Calculated properties

Q: What does GFN1-xTB (tight binding) give for InGa₂As₃ (space group P6₃mc)?
A: The bulk modulus B is 59 GPa.